Simulation summary

r2SCAN+D3(BJ) run on TaPtSSe3 in P3m1, No. 156, Cl_Se (site 3 of 3), 1 in 12 finished: lattice constant a = 3.553 Å, lattice constant c = 11.76 Å, mean distance from the doped site to its 3 nearest neighbours = 2.546 Å, change in volume per atom = -0.871 %
r2SCAN+D3(BJ) run on ZrPd5Ag2 in I4/mmm, No. 139, H_i[0], 32-atom cell, from the pure elements finished: defect formation energy = 0.08 eV
r2SCAN run on Sr3Pd2As3 in Cmcm, No. 63, (110) surface, 8.1 Å film finished: surface energy = 0.99 J/m2
r2SCAN+rVV10 run on Zn2BiVO6 in P-1, No. 2, Cd_Bi, 1 in 4 finished: net spin moment of the cell = 1 μB, largest spin moment on one atom = 0.510 μB